Calculated properties

Ba1 Cu1 O6 Se2 in P2_1/c, No. 14 | r²SCAN shifted to the HSE06 gap | energy at which direct absorption first reaches 1 per micrometre: 4.26 eV | theoretical absorption onset energy minus bandgap: 0.76 eV | energy at which direct absorption first reaches 10 per micrometre: 4.50 eV | direct absorption coefficient at 589 nm: 0.00 per μm | ideal solar cell efficiency η (thickness L = 0.5 μm, direct absorption): 0.0 %
Li2CoSi2O6 in Fdd2 | r²SCAN+U shifted to the HSE06 gap | energy at which direct absorption first reaches 1 per micrometre: 5.14 eV | theoretical absorption onset energy minus bandgap: 0.02 eV | energy at which direct absorption first reaches 10 per micrometre: 7.03 eV | direct absorption coefficient at 589 nm: 0.00 per μm | ideal solar cell efficiency η (thickness L = 0.5 μm, direct absorption): 0.0 %
C12H8F6O3 in P-1 | r²SCAN+rVV10 shifted to the HSE06 gap | energy at which direct absorption first reaches 1 per micrometre: 4.20 eV | theoretical absorption onset energy minus bandgap: 0.00 eV | energy at which direct absorption first reaches 10 per micrometre: 4.21 eV | direct absorption coefficient at 589 nm: 0.00 per μm | ideal solar cell efficiency η (thickness L = 0.5 μm, direct absorption): 0.0 %
Br6 Pb1 Rb1 Tm1 in P312, No. 149 | r²SCAN+rVV10 shifted to the HSE06 gap (remark: 4f levels left out) | energy at which direct absorption first reaches 1 per micrometre: 4.96 eV | theoretical absorption onset energy minus bandgap: 0.05 eV | energy at which direct absorption first reaches 10 per micrometre: 5.05 eV | direct absorption coefficient at 589 nm: 0.00 per μm | ideal solar cell efficiency η (thickness L = 0.5 μm, direct absorption): 0.0 %
F6 Mg1 Pt1 in R-3, No. 148 | r²SCAN shifted to the HSE06 gap | energy at which direct absorption first reaches 1 per micrometre: 4.86 eV | theoretical absorption onset energy minus bandgap: 0.13 eV | energy at which direct absorption first reaches 10 per micrometre: 5.04 eV | direct absorption coefficient at 589 nm: 0.00 per μm | ideal solar cell efficiency η (thickness L = 0.5 μm, direct absorption): 0.0 %
Ba2 N15 Rb1 in P2/c, No. 13 | r²SCAN shifted to the HSE06 gap | energy at which direct absorption first reaches 1 per micrometre: 5.30 eV | theoretical absorption onset energy minus bandgap: 0.20 eV | energy at which direct absorption first reaches 10 per micrometre: 5.60 eV | direct absorption coefficient at 589 nm: 0.00 per μm | ideal solar cell efficiency η (thickness L = 0.5 μm, direct absorption): 0.0 %
Br3 P1 Rb1 in P-1, No. 2 | r²SCAN+rVV10 shifted to the HSE06 gap | energy at which direct absorption first reaches 1 per micrometre: 3.47 eV | theoretical absorption onset energy minus bandgap: 0.21 eV | energy at which direct absorption first reaches 10 per micrometre: 3.64 eV | direct absorption coefficient at 589 nm: 0.00 per μm | ideal solar cell efficiency η (thickness L = 0.5 μm, direct absorption): 1.3 %
Cl6 Lu1 Na3 in R-3, No. 148 | r²SCAN+rVV10 shifted to the HSE06 gap | energy at which direct absorption first reaches 1 per micrometre: 6.99 eV | theoretical absorption onset energy minus bandgap: 0.05 eV | energy at which direct absorption first reaches 10 per micrometre: 7.09 eV | direct absorption coefficient at 589 nm: 0.00 per μm | ideal solar cell efficiency η (thickness L = 0.5 μm, direct absorption): 0.0 %